First-principles data

r²SCAN+D4 predicts that Si$_{2}$S [P6$_{3}$/mmc] has a formation energy of 0.04 eV per atom.
r²SCAN predicts that TcLaO$_{5}$ [I4$_{1}$/amd] has a formation energy of -2.31 eV per atom.
r²SCAN gives Ba$_{3}$BN$_{3}$ [P6$_{3}$/m] a formation energy of -0.87 eV per atom.
r²SCAN gives huntite CaMg$_{3}$C$_{4}$O$_{12}$ a formation energy of -2.26 eV per atom. When it is measured, the formation enthalpy is -4529.6 kJ/mol (huntite, 298.15 K).
optB86b-vdW predicts that YSbTe$_{4}$ [Pccm] has a formation energy of -0.64 eV per atom.
HSE gives Cu2CdSiS4 [I-42m] a formation energy of -0.66 eV per atom.
r²SCAN+rVV10 gives SnBe$_{7}$Te$_{8}$ [P3m1] a formation energy of -0.40 eV per atom.
HSE predicts that PtSbAs [Pca2$_{1}$] has a formation energy of -0.61 eV per atom.
r²SCAN+rVV10 predicts that In$_{4}$SeS$_{4}$ [C2/m] has a formation energy of -0.66 eV per atom.
r²SCAN+rVV10 predicts that ZnCN2 [P42/mmc] has a formation energy of -0.12 eV per atom.
r²SCAN gives FeSbAs [Pmn2$_{1}$] a formation energy of -0.01 eV per atom.
r²SCAN+rVV10 predicts that AgPt$_{5}$P [P4/mmm] has a formation energy of -0.22 eV per atom.